[r²SCAN+D3(BJ)-ATM] Zr4Ru7Ge6 (Im-3m, #229): density of states within about 0.4 eV of the Fermi energy = 0.503 states/eV per atom
[SG4] Pd3Ge4 (C2/m): density of states within about 0.4 eV of the Fermi energy = 0.371 states/eV per atom
[DFT (LDA)] PtIn2 (Fm-3m, #225), substitutional Cr on the Pt site, sublattice concentration 1/8: density of states within about 0.4 eV of the Fermi energy = 0.442 states/eV per atom, spin polarisation in the vicinity of the Fermi level = -1.11 %, total spin magnetic moment of the cell = 3.274 μB, maximum local spin moment = 3.154 μB
[MS0] GeSi3C (R-3m, #166): density of states within about 0.4 eV of the Fermi energy = 0.041 states/eV per atom